- gaseous Mn2(C7H12N3)2(C5H5)2 in the saturated vapor over solid Mn2(C7H12N3)2(C5H5)2 (C7H12N3 has SMILES C1CN=C2[N-]CCCN2C1), crystalline molecular solid, P-1 symmetry, primitive-cell Z = 1: rev-vdW-DF2 (remark: this method missed its lab check on differences between like compounds; melting and decomposition are ignored; this method overstates metal-organics' vapor pressures, on average over tenfold; the crystal's bond lengths may be wrong, to judge by measurements; a very soft mode may overstate the entropy and pressure; this functional's sublimation energies depend on the pseudopotentials) mole fraction (at the temperature where the vapor pressure is 1 Torr) 0.50
- gaseous CdBr2 in the saturated vapor over solid CdBr2, layered, space group P63mc, Z = 2 per primitive cell: rev-vdW-DF2 (remark: this method missed its lab check on differences between like compounds; melting and decomposition are ignored; this functional's sublimation energies depend on the pseudopotentials) mole fraction (at the temperature where the vapor pressure is 1 Torr) 1
- gaseous Mo2Cl10 in the saturated vapor over solid Mo2Cl10, molecular crystal, SG P21/c, 4 f.u./primitive cell: PBE0-D4//rev-vdW-DF2 (remark: the same calculation in rev-vdW-DF2 missed its lab check on differences between like compounds; melting and decomposition are ignored; the crystal's vibrations may need more k-points; the crystal's electronic state is unsure) mole fraction (at the temperature where the vapor pressure is 1 Torr) 2.2e-05
- gaseous Zr2(NMe2)8 in the saturated vapor over solid Zr2(NMe2)8, molecular crystal, space group C2/c, 2 formula units per primitive cell, hypothetical packing copied from the Hf analogue: r2SCAN-D4//rev-vdW-DF2 (remark: the same calculation in rev-vdW-DF2 missed its lab check on differences between like compounds; melting and decomposition are ignored; this method overstates metal-organics' vapor pressures, on average over tenfold; a very soft mode may overstate the entropy and pressure) mole fraction (at the temperature where the vapor pressure is 1 Torr) 1.4e-09